First-principles data

With HSE06 on r²SCAN geometries, we obtain for F_i at the As core of the full 60° dislocation in gallium monoarsenide (F-43m, cubic) (Burgers vector 1/2⟨110⟩, line along ⟨110⟩, glide plane (111), core structure: glide set, with a 5/7 ring and a single period, one defect per 16.0 Å of line) (remark: not checked against measurements; includes the potential of a charged line, which depends on the cell) a transition level above the bulk valence band (+1/-1, at the core) of 0.85 eV.

With r2SCAN meta-GGA, we obtain for substitutional V on the Si site at the core of a vacancy-type Frank partial in elemental silicon (Fd-3m, cubic) (Burgers vector 1/3⟨111⟩, line along ⟨110⟩, fault plane (111), core structure: 5/7 ring, with every atom fourfold, one defect per 15.4 Å of line) (remark: not checked against measurements) a transition level above the bulk valence band (0/-1, in the bulk) of 0.10 eV.

Calculations on Al on Si's site at the Si core of the basal 90° Shockley partial in SiC (P63mc) (4H polytype, Burgers vector 1/3⟨1-100⟩, line along ⟨11-20⟩, glide plane (0001), core structure: glide set, with the single-period reconstruction, one defect per 12.3 Å of line) with r2SCAN meta-GGA (remark: not checked against measurements) yield a transition level above the bulk valence band (+1/-1, at the core) of 0.99 eV.

With HSE06 on r²SCAN geometries, we obtain for Sb on Al's site at the Sb core of the 90° Shockley partial in AlSb (F-43m) (Burgers vector 1/6⟨112⟩, line along ⟨110⟩, glide plane (111), core structure: glide set, with the double-period reconstruction, one defect per 17.5 Å of line) (remark: not checked against measurements; includes the potential of a charged line, which depends on the cell) a transition level above the bulk valence band (0/-1, at the core) of 0.61 eV and a transition level above the bulk valence band (-1/-2, at the core) of 0.74 eV.